Computed values

crystal, symmetry, theory, main component V_zz of the EFG tensor at Ca [×10²¹ V/m²], η_Q(Ca), modulus of the calcium nuclear quadrupole coupling e²Qq/h [MHz], highest-frequency Ca NQR line [MHz], main component V_zz of the EFG tensor at Pd [×10²¹ V/m²], η_Q(Pd)
Ca2Pd3Al, "R-3m, #166", r2SCAN, 0.55, 0.00, 0.546, 0.117, -11.3, 0.76